Computed values

Calculations on Ga2Al2Te5Se in P1 with PBEsol yield a hole mass (harmonic mean over directions) of 0.281 m_e.
Calculations on thoreaulite (Ta2SnO6) (-1.5% (010) biaxial strain) with PBEsol yield a hole mass (harmonic mean over directions) of 0.977 m_e, an energy relative to the unstrained cell of 3.589 meV/atom and a mean in-plane stress, positive in tension of -2.985 GPa.
Calculations on ZnTlN3O6 in R3 with vdW-DF-cx (remark: doubtful) yield a hole mass (harmonic mean over directions) of 1.554 m_e.
With r2SCAN-L, we obtain for LaLuO3 in Imma a hole mass (harmonic mean over directions) of 1.022 m_e.
With rMGGAC, we obtain for HgBiAsSe in R3m a hole mass (harmonic mean over directions) of 0.307 m_e.
Calculations on wurtzite CdTe with r2SCAN yield a hole mass (harmonic mean over directions) of 0.251 m_e. In the lab, CdTe (zincblende, F-43m) shows a hole mass of 0.66 m_e.
Calculations on BaPb2Sc4O9 in R-3m with WC yield a hole mass (harmonic mean over directions) of 1.633 m_e.
Calculations on C5H6N2S5 in P-1 with r2SCAN+D3(BJ)-ATM yield a hole mass (harmonic mean over directions) of 3.918 m_e.
Calculations on Sr4OSe3 in P4/mmm with r2SCAN yield a hole mass (harmonic mean over directions) of 0.534 m_e.
Calculations on SiO2 in P6322 (-0.8% uniaxial strain parallel to [0001]) with r2SCAN+D4 yield a hole mass (harmonic mean over directions) of 1.665 m_e, an energy relative to the unstrained cell of 0.802 meV/atom and a uniaxial stress, positive in tension of -1.866 GPa.
Calculations on Hg3Mg5S7Se in P3m1 (-1% biaxial strain in the (0001) plane) with rSCAN yield a hole mass (harmonic mean over directions) of 0.487 m_e.
With WC, we obtain for SrTaNO2 in Pmc21 (-1% uniaxial strain along [010]) a hole mass (harmonic mean over directions) of 0.738 m_e.
With PBEsol, we obtain for Hf2Ag2ZnF14 in C2/m (at a pressure of 2.5 GPa) (remark: doubtful) a hole mass (harmonic mean over directions) of 1.921 m_e.
With r2SCAN, we obtain for CsRbLi2GeO4 in P-1 (remark: doubtful) a hole mass (harmonic mean over directions) of 4.437 m_e.
With r2SCAN, we obtain for BaCa2InO4F in I4/mcm (fixed BaCa2GaO4F cell) a hole mass (harmonic mean over directions) of 1.073 m_e.
With LDA, we obtain for Ga7AlS8 in P3m1 a hole mass (harmonic mean over directions) of 0.487 m_e.
With PBEsol, we obtain for LiZn2SbSe4 in I-42m a hole mass (harmonic mean over directions) of 0.697 m_e.
Calculations on C2H4N4 in P21/c (at a pressure of 1.5 GPa) with N12 (remark: doubtful) yield a hole mass (harmonic mean over directions) of 7.596 m_e.
Calculations on Bi2WO6 in Aea2 (-3% biaxial strain in the (001) plane) with r2SCAN yield a hole mass (harmonic mean over directions) of 3.140 m_e, an energy relative to the unstrained cell of 15.68 meV/atom and a mean in-plane stress, positive in tension of -6.293 GPa.
Calculations on Pb4GaTaO8 in Cmmm (fixed Ba4GaTaO8 cell) with PBEsol (remark: doubtful) yield a hole mass (harmonic mean over directions) of 0.522 m_e.
Calculations on Zr2Mo3WO16 in P1 (+1% (001) biaxial strain) with r2SCAN (remark: doubtful) yield a hole mass (harmonic mean over directions) of 2.162 m_e.
Calculations on GaBN2 in Aem2 (at a pressure of 2 GPa) with r2SCAN+rVV10 yield a hole mass (harmonic mean over directions) of 1.085 m_e.
Calculations on SrAt2 in P-3m1 with rev-vdW-DF2 yield a hole mass (harmonic mean over directions) of 0.514 m_e, a shear modulus (Hill average) of 5.77 GPa, a Young's modulus (Hill average) of 14.79 GPa, an elastic constant C11 of 22.37 GPa and an elastic constant C12 of 6.49 GPa.
With r2SCAN, we obtain for CaTlInPbBr6 in R3 a hole mass (harmonic mean over directions) of 4.301 m_e.
Calculations on Na3P in Pm-3m with r2SCAN yield a hole mass (harmonic mean over directions) of 1.481 m_e, a shear modulus (Hill average) of 6.83 GPa, a Young's modulus (Hill average) of 17.69 GPa, an elastic constant C11 of 41.80 GPa and an elastic constant C12 of 0.74 GPa.
With PBEsol, we obtain for CsPbInBr5Cl in P1 (at a pressure of 3 GPa) a hole mass (harmonic mean over directions) of 1.287 m_e.
With LDA, we obtain for HfTiSi2C4 in P3m1 a hole mass (harmonic mean over directions) of 1.225 m_e.
With HSE06, we obtain for CaY2ZrO6 in R3 (sheared by +2.25% between the [0001] and [11-20] axes) (remark: doubtful) a hole mass (harmonic mean over directions) of 2.654 m_e.
With sX-LDA, we obtain for Ba2LuBiO6 in C2/m (remark: doubtful) a hole mass (harmonic mean over directions) of 0.926 m_e.
Calculations on CsAlTe2 in Ama2 with TASK (remark: doubtful) yield a hole mass (harmonic mean over directions) of 1.626 m_e.
With r2SCAN, we obtain for Ba3AsClBr2 in P4/mmm a hole mass (harmonic mean over directions) of 0.377 m_e, a shear modulus (Hill average) of 16.28 GPa, a Young's modulus (Hill average) of 41.01 GPa, an elastic constant C11 of 70.11 GPa and an elastic constant C12 of 8.66 GPa.
With LAK, we obtain for NaMgSb in P4/nmm (+2% strain along the [110] axis, no transverse cell relaxation) a hole mass (harmonic mean over directions) of 0.329 m_e and a uniaxial stress, positive in tension of 0.688 GPa.